Computed values

Calculations on Na substituting for Cr in C11b Cr2Al (space group I4/mmm) (1 in 18) with r²SCAN+rVV10 yield a density of states within about 0.4 eV of the Fermi level of 0.711 states/eV per atom.
With r2SCAN, we obtain for the (110) surface of Zr2Ti2VN5 (space group I4mm) (8.7 Å film) a work function of 2.39 eV.
Calculations on a barium-for-cesium substitution in PdCs2F4 (space group No. 123) (1-in-8 replacement) with r2SCAN yield a lattice constant c of 3.924 Å, a mean distance from the doped site to its 8 nearest neighbours of 2.716 Å and a change in volume per atom of -3.473 %.
Calculations on Au4Ta (space group No. 139) with r2SCAN yield a density of states within about 0.4 eV of the Fermi level of 0.426 states/eV per atom.
With rev-vdW-DF2, we obtain for In4FeTi7N4 (space group No. 187) (pair in the far arrangement) a density of states within about 0.4 eV of the Fermi level of 0.566 states/eV per atom, a spin polarisation near the Fermi level of -11.74 %, a net spin moment of the cell of 4.8 μB and a largest spin moment on one atom of 2.239 μB.
Calculations on neutral indium on the copper site in In4CuCa (space group No. 11) (24 atoms per supercell, pure elements as reference) with PBEsol yield a defect formation energy of 0.96 eV.
Calculations on the (11-20) surface of RuCoNi2 (space group R-3m) (5.1 Å film) with HSE06 (remark: doubtful) yield a work function of 4.13 eV.
Calculations on Bi substituting for Sb (next to 6 Se) in Sb2Se2Te (space group R3m) (1 in 14) with evGW0@r²SCAN yield a calculated widest gap near the Fermi level of 0.537 eV and a calculated gap between filled and empty levels of 0.537 eV.
Calculations on Sb substituting for Ge (site 1 of 3) in La2Pt3HfGe4 (space group C222) (1 in 12) with PBEsol yield a density of states within about 0.4 eV of the Fermi level of 0.382 states/eV per atom.
Calculations on a film with its surfaces parallel to the (101) planes of CoCaSb2 (slab thickness of about 8 Å, indexed in the ordered cell, Sb atoms nearest the surface replaced with P) with TASK yield a density of states within about 0.2 eV of the Fermi level of 0.466 states/eV per atom.
With HSEsol, we obtain for MoNiP (space group Pnma) a calculated band gap of 0.00 eV. As measured, MoNiP (Fe2P type, P-62m) has a band gap of 0 eV (a metal, no gap).
With optPBE-vdW, we obtain for a hafnium-for-yttrium substitution in Y2AsSb (space group No. 166) (1-in-14 replacement) a density of states within about 0.4 eV of the Fermi level of 0.182 states/eV per atom.
Calculations on Na2LaRuO6 (space group I4/mmm) with PBEsol yield a density of states within about 0.4 eV of the Fermi level of 0.431 states/eV per atom.
Calculations on Co3VZr2 (space group No. 166) with PET-OMat-S (machine-learned potential) yield an elastic constant C44 of 51.52 GPa, a Poisson's ratio (Hill average) of 0.311, a longitudinal speed of sound in a polycrystal of 5.690 km/s, a transverse speed of sound in a polycrystal of 2.982 km/s and an elastic Debye temperature of 408.9 K.
With r²SCAN+SOC, we obtain for the RuTa2 (001) surface (space group No. 139) (film 9.7 angstroms in thickness) a density of states within about 0.2 eV of the Fermi level of 1.242 states/eV per atom.
With MACE-MPA-0 (machine-learned potential), we obtain for MoWNbTa (space group No. 99) a volume of 17.0 Å³ per atom.